Calculated properties

substitutional Si on the C site near the SiO2/4H-SiC(1-100) interface, distance to interface 1: 5.6 Å, within 4H-SiC, site coordination: 4 Si by HISS (remark: one site in one model; the same calculation in HSE06 missed its lab check) → transition level above valence band of 4H-SiC (+2/+1) 0.03 eV, transition level above valence band of 4H-SiC (+1/0) 0.61 eV
ZnInGaO4 [R3m, #160], Sn on the In site, ordered host, 1×10²⁰ defects per cm³ in charge state +1, excluding free-carrier scattering by r2SCAN + T-matrix and Boltzmann transport (remark: this method missed its lab check on dopants that give free carriers; the defect's scattering is probably a little low; the real, disordered material conducts heat much less well) → lattice thermal conductivity at 300 K (along c) 16.9 W/(m K)
bond-breaking step BH3* → BH2* + H* on boron-precovered iridium (211), 3.7 B nm⁻², lateral cell area: 1.09 nm² by harmonic transition-state theory on RPBE//rev-vdW-DF2 (remark: a bond is so stretched that an adsorbate may be little more than its pieces; an adsorbed state may be short-lived; no saddle was found on the path) → log10 of the forward rate constant in s⁻¹ (200 °C) 10.6, log10 of the forward rate constant in s⁻¹ (300 °C) 11.0, log10 of the forward rate constant in s⁻¹ (400 °C) 11.3
[Ge(C4H3O5)(OH)3]²⁻ anion in water, trigonal bipyramidal, singlet, ligand bound by 1 alcohol O and 1 carboxyl O; ligand, in any protonation state: L-malate by ωB97M-V/SMD//B3LYP-D4 with no outer waters → HOMO energy -9.545 eV, LUMO energy (may be a diffuse state) 0.842 eV, continuum solvation energy -790.9 kJ/mol, dipole moment (about the center of mass) 8.78 D
zinc-blende BAs, Ru_i migration, path: the lowest for long-range travel, charge 0 by DFT (r2SCAN) (remark: not checked against measurements) → migration barrier at a hydrostatic volume change of -1.5% 2.145 eV, migration barrier at a hydrostatic volume change of +1.5% 1.988 eV, migration barrier at -2% biaxial strain in the (001) plane in the most favourable orientation 2.069 eV, migration barrier at +2% biaxial strain in the (001) plane in the most favourable orientation 1.817 eV, migration barrier at -1% strain under uniaxial stress along [110] in the most favourable orientation 2.051 eV, migration barrier at +1% strain under uniaxial stress along [110] in the most favourable orientation 1.957 eV
SiH3CH3 adsorbed on I-precovered (5.2 nm⁻²) Si-terminated NbSi2(10-12), lateral cell area: 1.53 nm² by RPBE//rev-vdW-DF2 (remark: the same calculation in rev-vdW-DF2 missed its lab check on clean surfaces; the surface itself rearranges; an adsorbed state may be short-lived) → adsorption energy (negative if bound) 0.25 eV
single interstitial Co atom in a-Al2SiO5, midgap Fermi level by DD-PBE0 on r2SCAN geometries (remark: not checked against measurements; a learned potential made the glass) → most stable charge state 2 e
the reaction Ru(cymene)(chd)* → Ru(chd)* + cymene* on Ru(10-11), chd: 1,3-cyclohexadiene, cymene: p-cymene by harmonic transition-state theory on optB88-vdW//rev-vdW-DF2 (remark: the same calculation in rev-vdW-DF2 missed its lab check on barriers; an adsorbate's ring lies on the surface, and has nearly left its metal; the program warned about an electronic state; the path may rise further; only an estimate, as no saddle converged) → log10 of the backward rate constant in s⁻¹ (300 °C, per site at unit coverages) -27.7
GaN(10-10) fully covered with Ga–NH2 and N–H groups (one adsorbate per top-layer Ga or N), band of the symmetric N-H stretch of weakly hydrogen-bonded NH2 bonded to Ga (2 modes per cell) at the reacting site before the step N-H* + SiMe3(NMe2) → N-SiMe3* + HNMe2, A_cell = 1.0 nm² by r2SCAN+rVV10 → harmonic wavenumber (intensity-weighted mean) 3394 cm-1, harmonic wavenumber with D in place of H 2458 cm-1
ordered In0.25Al0.75As [P-43m, #215], W interstitial, ordered alloy by r2SCAN with HSE06 band edges (remark: a lower state may be missing; such peaks were too low in GaN) → emission peak if radiative (hole capture at charge 0) 0.94 eV
surface-hydroxylated m-ZrO2(-111) (4.5 OH_br/nm²), surface Zr atom (bonded to 6 O, and to N of the adsorbate; 1.5 Å below the adsorbate-free surface's top heavy atom; one of 2 alike) beside intact adsorbed ZrCp(NMe2)3, at a coverage of 0.75/nm² by PBEsol ΔSCF on r2SCAN+rVV10 geometries (remark: its lab check passed, but had no case like this; partly dissociated, with a bond stretched by over 18%; a bond of the surface opens; less sure for a transition metal in a compound) → core-level Zr 3d5/2 binding-energy shift (relative to the substrate's own line) -0.05 eV
the reactant complex of the gas-phase protolysis Cu(iPr-amd) + CH3CH(CH3)OH → Cu(CH3CH(CH3)O) + HiPr-amd, singlet; HiPr-amd: N,N'-diisopropylacetamidine, iPr-amd: N,N'-diisopropylacetamidinate by PBE0-D3(BJ)//ωB97X-D3(BJ) (remark: not checked against measurements) → enthalpy at 298 K relative to the separated reactants -96.8 kJ/mol
amorphous Zr2Al2O7 network, reaction Al-O + H2 → Al-H + H-O of one molecule with one Al-O bond, at one 1.81 Å bond picked for a low product, with the attacked Al bonded to 5 O, and the leaving O to 2 Al and 1 Zr at angles of 104° and 136° to the bond, at the transition state by r2SCAN+rVV10 (remark: a learned potential made the glass; the attacked bond doesn't fully break) → imaginary wavenumber with the rest of the glass held still 383 cm-1, distance from the attacked Al to the leaving O 2.45 Å, distance from the attacked Al to the molecule's attacking H 1.71 Å, distance from the molecule's attacking H to the transferred H 0.97 Å, distance from the leaving O to the transferred H 1.23 Å
SiH3(CH3) + HF → SiH2F(CH3) + H2 (in water), solutes in molecular (undissociated) form, 1 M in pure water, implicit solvation only by r2SCAN-D4/SMD//B3LYP-D4 (remark: checked against only a few measurements; the continuum hydrates HF too weakly) → Gibbs energy of reaction at 25 °C -107.4 kJ/mol
[Ce(C2H5O7P2)(OH)(H2O)4](aq), dodecahedral, singlet, ligand bound by 3 phosphoryl O, protonated at alcohol O and phosphoryl O; ligand, in any protonation state: 1-hydroxyethane-1,1-diphosphonate by ωB97M-V/SMD//B3LYP-D4 with no outer waters → lowest Wiberg bond order from Ce to the ligand's phosphoryl O 0.55, highest Wiberg bond order from Ce to the ligand's phosphoryl O 0.68, Wiberg bond order from Ce to hydroxide 1.21, lowest Wiberg bond order from Ce to water 0.33, highest Wiberg bond order from Ce to water 0.35
clean Ge(111) 2×2 surface with Ge adatoms, reaction PCl3(g) → PCl2* + Cl* (dissociative adsorption; PCl2 goes to the Ge adatom and Cl to the Ge rest atom) at an adatom and the nearest rest atom (bare Ge and bare Ge), lateral cell area of 1.66 nm² by transition-state theory on RPBE//r2SCAN+rVV10 (remark: r2SCAN+rVV10 missed its lab check on barriers; a barrierless path may exist) → log10 of the rate of crossing the barrier in s⁻¹ (from the gas at 1 Torr, per free site, 300 °C) -5.7, log10 of the rate of crossing the barrier in s⁻¹ (from the gas at 1 Torr, per free site, 400 °C) -4.6, log10 of the rate of crossing the barrier in s⁻¹ (from the gas at 1 Torr, per free site, 500 °C) -3.8